{"compound": "ordered HfTa₀.₅Nb₂.₅", "space_group": "I4/mmm", "method": "r2SCAN", "ε′(633 nm)": -9.0, "imaginary part of the dielectric function at 633 nm": 12}
{"compound": "Zr₂AlSi₂", "space_group": "Immm", "method": "r2SCAN", "ε′(633 nm)": 4.0, "imaginary part of the dielectric function at 633 nm": 23}
{"compound": "ScHfNi4Ga2", "space_group": "P-6m2", "method": "r2SCAN", "ε′(633 nm)": -0.97, "imaginary part of the dielectric function at 633 nm": 13}
{"compound": "Ti3NbC4", "space_group": "Cmmm", "method": "r2SCAN", "ε′(633 nm)": 13, "imaginary part of the dielectric function at 633 nm": 14}
{"compound": "NbVAl₂", "space_group": "I4/mmm", "method": "r2SCAN", "ε′(633 nm)": -4.0, "imaginary part of the dielectric function at 633 nm": 17}
{"compound": "Mg₂ZnIn₃", "space_group": "Cm", "method": "r2SCAN", "ε′(633 nm)": -35, "imaginary part of the dielectric function at 633 nm": 27}
{"compound": "Zr₂PdGa", "space_group": "P4/mmm", "method": "r2SCAN", "ε′(633 nm)": -8.7, "imaginary part of the dielectric function at 633 nm": 13}
{"compound": "CaLaCu₂Ge₄", "space_group": "Amm2", "method": "r2SCAN", "ε′(633 nm)": 0.39, "imaginary part of the dielectric function at 633 nm": 17}
{"compound": "YPtBi", "space_group": "F4̄3m", "method": "r2SCAN+rVV10", "ε′(633 nm)": 17, "imaginary part of the dielectric function at 633 nm": 20}
{"compound": "BaZnBiF", "space_group": "P4/nmm", "method": "r2SCAN+rVV10", "ε′(633 nm)": 18, "imaginary part of the dielectric function at 633 nm": 2.4}
{"compound": "Ca₂Zn₅Si₃", "space_group": "P4mm", "method": "r2SCAN", "ε′(633 nm)": 5.7, "imaginary part of the dielectric function at 633 nm": 19}
{"compound": "Y₈Ge₃PS₄", "space_group": "R3̄m", "method": "r2SCAN", "ε′(633 nm)": 5.3, "imaginary part of the dielectric function at 633 nm": 9.7}
{"compound": "LaB2C2", "space_group": "I4/mcm", "method": "r2SCAN", "ε′(633 nm)": 4.7, "imaginary part of the dielectric function at 633 nm": 6.2}
{"compound": "Hf₂PdAu₆", "space_group": "C2/m", "method": "r2SCAN", "ε′(633 nm)": 1.4, "imaginary part of the dielectric function at 633 nm": 19}
{"compound": "YCu₈In₃", "space_group": "R3m", "method": "r2SCAN", "ε′(633 nm)": -12, "imaginary part of the dielectric function at 633 nm": 26}
{"compound": "Nb₂RuPd", "space_group": "P4/mmm", "method": "r2SCAN", "ε′(633 nm)": -3.2, "imaginary part of the dielectric function at 633 nm": 35}
{"compound": "MnPd₃Au₂", "space_group": "Cmmm", "method": "r2SCAN", "ε′(633 nm)": -3.2, "imaginary part of the dielectric function at 633 nm": 19}
{"compound": "Nb₃C₂", "space_group": "Fddd", "method": "r2SCAN", "ε′(633 nm)": 5.3, "imaginary part of the dielectric function at 633 nm": 23}
{"compound": "Nb2V3Mo3", "space_group": "Immm", "method": "r2SCAN", "ε′(633 nm)": -5.0, "imaginary part of the dielectric function at 633 nm": 30}
{"compound": "Ca₄AuInPb₂", "space_group": "R3̄m", "method": "r2SCAN", "ε′(633 nm)": -13, "imaginary part of the dielectric function at 633 nm": 10}
{"compound": "FeCo₅", "space_group": "P6̄2m", "method": "r2SCAN", "ε′(633 nm)": -1.0, "imaginary part of the dielectric function at 633 nm": 33}
{"compound": "HfRuIrGa", "space_group": "F4̄3m", "method": "r2SCAN", "ε′(633 nm)": 15, "imaginary part of the dielectric function at 633 nm": 26}
{"compound": "Y3Ga4Al7", "space_group": "C2/m", "method": "r2SCAN", "ε′(633 nm)": -4.6, "imaginary part of the dielectric function at 633 nm": 32}
{"compound": "Y₂Ga₃Ge₂", "space_group": "C2/m", "method": "r2SCAN", "ε′(633 nm)": -3.5, "imaginary part of the dielectric function at 633 nm": 30}
{"compound": "La2NiCuZn4", "space_group": "Amm2", "method": "r2SCAN", "ε′(633 nm)": -1.5, "imaginary part of the dielectric function at 633 nm": 29}
{"compound": "ScZrN", "space_group": "P6̄m2", "method": "r2SCAN", "ε′(633 nm)": 2.8, "imaginary part of the dielectric function at 633 nm": 18}
{"compound": "MgRh₂Zn₆", "space_group": "C2/m", "method": "r2SCAN", "ε′(633 nm)": -4.5, "imaginary part of the dielectric function at 633 nm": 15}
{"compound": "Au2AgGe", "space_group": "P4/mmm", "method": "r2SCAN", "ε′(633 nm)": -8.6, "imaginary part of the dielectric function at 633 nm": 20}
{"compound": "La₃Ir₃Zn₂", "space_group": "Cmcm", "method": "r2SCAN", "ε′(633 nm)": 3.3, "imaginary part of the dielectric function at 633 nm": 24}
{"compound": "La3Y2ScTe6", "space_group": "C2/m", "method": "r2SCAN+rVV10", "ε′(633 nm)": -0.90, "imaginary part of the dielectric function at 633 nm": 3.6}
{"compound": "Ca₂Pd₂ZnGa", "space_group": "Ibam", "method": "r2SCAN", "ε′(633 nm)": -8.5, "imaginary part of the dielectric function at 633 nm": 11}
{"compound": "Ti₃GaN", "space_group": "P4/mbm", "method": "r2SCAN", "ε′(633 nm)": 4.3, "imaginary part of the dielectric function at 633 nm": 24}